Calculated properties

Crystal & Case & Method & Remark & Length of the new Mo-H bond in the product [Å] \\
\hline
β-Si3N4(0001) with 6.0 OH and 6.0 NH per nm², carrying the product of O-H* + MoF6 → O-MoF5* + HF & reaction MoF5* + H2 → MoHF4* + HF, 1.50 nm² surface unit cell & r2SCAN+rVV10 & the slab has a lower form & 1.66 \\
hydroxylated monoclinic ZrO2(-111), with 4.5 bridging OH per nm², carrying the product of O-H* + MoO2Cl2 → O-MoO2Cl* + HCl & reaction MoO2Cl* + H2 → MoHO2* + HCl, 1.33 nm² cell & r2SCAN+rVV10 & the precursor's own reaction is doubtful & 1.73 \\
amorphous MoO$_{3}$, OH coverage 4.1 nm⁻² (native MoOx model) & reaction OH* + H2 → H* + H2O, 1.46 nm² surface unit cell & r2SCAN+rVV10 & one patch of a glass that a learned potential made; other bonds change too & 1.71 \\
amorphous TiO2 (4.1 OH/nm²) after the reaction Mo(CO)6 → Mo(CO)5* + CO & reaction Mo(CO)5* + H2 → Mo(CO)4(H2)* + CO, 1.46 nm² cell & r2SCAN+rVV10 & one patch of a glass that a learned potential made & 2.05 \\